## clean Mo(110) surface, MoO2Cl2 adsorbed on a full inhibitor layer of benzoic acid (bound by PhCOOH → C7H5O2* + ½ H2; 2.0 per nm²), less one molecule per cell,, 1.54 nm² cell
transition-state theory on optB88-vdW//r²SCAN+rVV10 results
remark: not checked against measurements; with estimated vibrations
activation energy of non-dissociative desorption at 400 °C (Arrhenius): 4.98 eV
log10 of the rate coefficient for molecular desorption in s⁻¹ at 250 °C: -29.8
log10 of the rate coefficient for molecular desorption in s⁻¹ at 400 °C: -19.1
log10 of the rate coefficient for molecular desorption in s⁻¹ at 550 °C: -12.3

## bare W(110), bis(cyclopentadienyl)dimethylhafnium adsorbed on a full inhibitor layer of aniline (bound by aniline → C6H6N* + ½ H2; 2.7 per nm²), less one molecule per cell,, 1.48 nm² cell
transition-state theory on optB88-vdW//r²SCAN+rVV10 results
remark: not checked against measurements; with estimated vibrations
activation energy of non-dissociative desorption at 250 °C (Arrhenius): 1.03 eV
log10 of the rate coefficient for molecular desorption in s⁻¹ at 150 °C: 5.4
log10 of the rate coefficient for molecular desorption in s⁻¹ at 250 °C: 7.8
log10 of the rate coefficient for molecular desorption in s⁻¹ at 350 °C: 9.4

## TiN(111) with a full layer of O in the places of the next N, and H on one O in three, carrying the product of O-H* + MoOF<sub>4</sub> → O-MoOF<sub>3</sub>* + HF, H2 adsorbed, 0.93 nm² cell
transition-state theory on r²SCAN+rVV10 results
remark: not checked against measurements
activation energy of non-dissociative desorption at 250 °C (Arrhenius): 0.01 eV
log10 of the desorption prefactor of the molecularly adsorbed species in s⁻¹ at 250 °C: 12.1
log10 of the rate coefficient for molecular desorption in s⁻¹ at 150 °C: 12.0
log10 of the rate coefficient for molecular desorption in s⁻¹ at 250 °C: 12.0
log10 of the rate coefficient for molecular desorption in s⁻¹ at 350 °C: 12.0
log10 of the rate coefficient for molecular desorption in s⁻¹ at 450 °C: 12.0

## clean Cu(111) surface, tricarbonyl(trimethylenemethane)ruthenium adsorbed on a full inhibitor layer of HCOOH (bound by HCOOH → CHO2* + ½ H2; 6.7 per nm²), less one molecule per cell,, 1.48 nm² cell
transition-state theory on r²SCAN+rVV10 results
remark: not checked against measurements; with estimated vibrations
activation energy of non-dissociative desorption at 250 °C (Arrhenius): 0.68 eV
log10 of the desorption prefactor of the molecularly adsorbed species in s⁻¹ at 250 °C: 17.6
log10 of the rate coefficient for molecular desorption in s⁻¹ at 150 °C: 9.5
log10 of the rate coefficient for molecular desorption in s⁻¹ at 250 °C: 11.0
log10 of the rate coefficient for molecular desorption in s⁻¹ at 350 °C: 12.1

## SiOCH, modeled as methylated amorphous SiO<sub>2</sub> with 2.8 Si-CH<sub>3</sub> and 1.4 OH per nm², bis(cyclopentadienyl)nickel adsorbed on a full inhibitor layer of (dimethylamino)trimethylsilane (bound by SiMe3(NMe2) + H* → SiC3H9* + C2H7N; 0.7 per nm²), 1.45 nm² cell
transition-state theory on HSE06-D3(BJ)//r²SCAN+rVV10 results
remark: not checked against measurements; one patch of a glass that a learned potential made; the slab may have a lower form; with estimated vibrations
activation energy of non-dissociative desorption at 250 °C (Arrhenius): 0.55 eV
log10 of the rate coefficient for molecular desorption in s⁻¹ at 150 °C: 9.6
log10 of the rate coefficient for molecular desorption in s⁻¹ at 250 °C: 10.9
log10 of the rate coefficient for molecular desorption in s⁻¹ at 350 °C: 11.7

## clean Ru(0001) surface, imidazole adsorbed, 1.01 nm² cell
transition-state theory on rev-vdW-DF2//r²SCAN+rVV10 results
remark: this method missed its lab check on desorption
activation energy of non-dissociative desorption at 250 °C (Arrhenius): 1.67 eV
log10 of the rate coefficient for molecular desorption in s⁻¹ at 150 °C: -1.3
log10 of the rate coefficient for molecular desorption in s⁻¹ at 250 °C: 2.6
log10 of the rate coefficient for molecular desorption in s⁻¹ at 350 °C: 5.1
log10 of the rate coefficient for molecular desorption in s⁻¹ at 450 °C: 6.9

## clean amorphous HfO<sub>2</sub>, (1-ethyl-1,4-cyclohexadiene)(ethylbenzene)ruthenium adsorbed, 1.19 nm² cell
transition-state theory on HSE06-D3(BJ)//r²SCAN+rVV10 results
remark: not checked against measurements; one patch of a glass that a learned potential made
activation energy of non-dissociative desorption at 250 °C (Arrhenius): 1.86 eV
log10 of the rate coefficient for molecular desorption in s⁻¹ at 150 °C: -3.7
log10 of the rate coefficient for molecular desorption in s⁻¹ at 250 °C: 0.6
log10 of the rate coefficient for molecular desorption in s⁻¹ at 350 °C: 3.5
log10 of the rate coefficient for molecular desorption in s⁻¹ at 450 °C: 5.5

## bare C54-TiSi2(001), H2O adsorbed on a full inhibitor layer of butanal (bound by butanal → C4H7O* + H*; 3.8 per nm²), 1.57 nm² cell
transition-state theory on optB88-vdW//r²SCAN+rVV10 results
remark: r2SCAN+rVV10 missed its lab check on layers' densities and losses; the slab has a lower form
activation energy of non-dissociative desorption at 250 °C (Arrhenius): 0.42 eV
log10 of the rate coefficient for molecular desorption in s⁻¹ at 150 °C: 9.4
log10 of the rate coefficient for molecular desorption in s⁻¹ at 250 °C: 10.3
log10 of the rate coefficient for molecular desorption in s⁻¹ at 350 °C: 11.0
log10 of the rate coefficient for molecular desorption in s⁻¹ at 450 °C: 11.4

## NH<sub>2</sub>/NH-terminated amorphous Si<sub>3</sub>N<sub>4</sub> (4.3 NH<sub>2</sub>/nm², 4.3 NH/nm²), tetrakis(dimethylamido)hafnium adsorbed on a full inhibitor layer of 1,2-ethanedithiol (bound by ethanedithiol + NH2* → C2H5S2* + NH3; 3.4 per nm²), 1.16 nm² cell
transition-state theory on optB88-vdW//r²SCAN+rVV10 results
remark: not checked against measurements; one patch of a glass that a learned potential made; the reference layer relaxed to a lower form; the slab has a lower form; with estimated vibrations
activation energy of non-dissociative desorption at 250 °C (Arrhenius): 0.98 eV
log10 of the rate coefficient for molecular desorption in s⁻¹ at 150 °C: 8.2
log10 of the rate coefficient for molecular desorption in s⁻¹ at 250 °C: 10.5
log10 of the rate coefficient for molecular desorption in s⁻¹ at 350 °C: 12.0

## amorphous Al2O3 with 7.2 OH per nm², MoCl5 adsorbed on a full inhibitor layer of FC6H4NH2 (bound by FC6H4NH2 + OH* → C6H5NF* + H2O; 3.6 per nm²), 1.11 nm² cell
transition-state theory on HSE06-D3(BJ)//r²SCAN+rVV10 results
remark: not checked against measurements; one patch of a glass that a learned potential made; the adsorbed precursor is ionized, so this holds only at about one per cell; the slab has a lower form; with estimated vibrations
activation energy of non-dissociative desorption at 400 °C (Arrhenius): 1.25 eV
log10 of the rate coefficient for molecular desorption in s⁻¹ at 250 °C: 4.5
log10 of the rate coefficient for molecular desorption in s⁻¹ at 400 °C: 7.2
log10 of the rate coefficient for molecular desorption in s⁻¹ at 550 °C: 8.9

## clean Rh(111) surface, MoO2Cl2 adsorbed on a full inhibitor layer of butanethiol (bound by BuSH → C4H9S* + ½ H2; 7.0 per nm²), less one molecule per cell,, 0.99 nm² cell
transition-state theory on rev-vdW-DF2//r²SCAN+rVV10 results
remark: not checked against measurements; its electronic state is in doubt; r2SCAN+rVV10's magnetism here may be an artefact; the reference layer relaxed to a lower form; with estimated vibrations
activation energy of non-dissociative desorption at 400 °C (Arrhenius): 0.47 eV
log10 of the rate coefficient for molecular desorption in s⁻¹ at 250 °C: 11.8
log10 of the rate coefficient for molecular desorption in s⁻¹ at 400 °C: 12.9

## clean Co(0001) surface, MoCl5 adsorbed on a full inhibitor layer of butanal (bound by butanal → C4H7O* + ½ H2; 6.1 per nm²), less one molecule per cell,, 1.47 nm² cell
transition-state theory on r²SCAN+rVV10 results
remark: not checked against measurements; it binds more strongly between the inhibitors; the adsorbed precursor is ionized, so this holds only at about one per cell; the inhibitors move aside, over an unknown barrier; the reference layer relaxed to a lower form; with estimated vibrations
activation energy of non-dissociative desorption at 400 °C (Arrhenius): 1.20 eV
log10 of the desorption prefactor of the molecularly adsorbed species in s⁻¹ at 400 °C: 16.8
log10 of the rate coefficient for molecular desorption in s⁻¹ at 250 °C: 5.3
log10 of the rate coefficient for molecular desorption in s⁻¹ at 400 °C: 7.9
log10 of the rate coefficient for molecular desorption in s⁻¹ at 550 °C: 9.5

## hydroxylated (0001) surface of wurtzite ZnO with 5.6 bridging OH groups per nm², tricarbonyl(trimethylenemethane)ruthenium adsorbed on a full inhibitor layer of (dimethylamino)trimethylsilane (bound by SiMe3(NMe2) + H* → SiC3H9* + C2H7N; 2.8 per nm²), less one molecule per cell,, 1.44 nm² cell
transition-state theory on optB88-vdW//r²SCAN+rVV10 results
remark: not checked against measurements; the polar slab has an unscreened field; with estimated vibrations
activation energy of non-dissociative desorption at 250 °C (Arrhenius): 0.88 eV
log10 of the rate coefficient for molecular desorption in s⁻¹ at 150 °C: 7.1
log10 of the rate coefficient for molecular desorption in s⁻¹ at 250 °C: 9.1
log10 of the rate coefficient for molecular desorption in s⁻¹ at 350 °C: 10.4

## Si(100)-(2×1), with one Cl on each dimer atom, (1-ethyl-1,4-cyclohexadiene)(ethylbenzene)ruthenium adsorbed, 1.18 nm² cell
transition-state theory on r²SCAN+rVV10 results
remark: not checked against measurements; an electron probably moves on adsorption; crowded by its periodic images
activation energy of non-dissociative desorption at 250 °C (Arrhenius): 0.62 eV
log10 of the desorption prefactor of the molecularly adsorbed species in s⁻¹ at 250 °C: 18.1
log10 of the rate coefficient for molecular desorption in s⁻¹ at 150 °C: 10.6
log10 of the rate coefficient for molecular desorption in s⁻¹ at 250 °C: 12.0
log10 of the rate coefficient for molecular desorption in s⁻¹ at 350 °C: 13.0

## hydroxylated (-111) surface of monoclinic ZrO<sub>2</sub>, with 4.5 bridging OH groups per nm², (benzene)(1,3-cyclohexadiene)ruthenium adsorbed, 1.33 nm² cell
transition-state theory on r²SCAN+rVV10 results
remark: not checked against measurements
activation energy of non-dissociative desorption at 250 °C (Arrhenius): 0.87 eV
log10 of the desorption prefactor of the molecularly adsorbed species in s⁻¹ at 250 °C: 18.1
log10 of the rate coefficient for molecular desorption in s⁻¹ at 150 °C: 7.7
log10 of the rate coefficient for molecular desorption in s⁻¹ at 250 °C: 9.7
log10 of the rate coefficient for molecular desorption in s⁻¹ at 350 °C: 11.0
log10 of the rate coefficient for molecular desorption in s⁻¹ at 450 °C: 12.0

## disordered RuO<sub>2</sub>/Ru(0001) with 3.8 OH nm⁻², a stand-in for ruthenium's native oxide, MoCl5 adsorbed on a full inhibitor layer of aniline (bound by aniline + OH* → C6H6N* + H2O; 3.8 per nm²), 1.57 nm² cell
transition-state theory on rev-vdW-DF2//r²SCAN+rVV10 results
remark: not checked against measurements; its electronic state is in doubt; one patch of a glass that a learned potential made; the adsorbed precursor is ionized, so this holds only at about one per cell; with estimated vibrations
activation energy of non-dissociative desorption at 400 °C (Arrhenius): 0.74 eV
log10 of the rate coefficient for molecular desorption in s⁻¹ at 250 °C: 9.7
log10 of the rate coefficient for molecular desorption in s⁻¹ at 400 °C: 11.3
log10 of the rate coefficient for molecular desorption in s⁻¹ at 550 °C: 12.3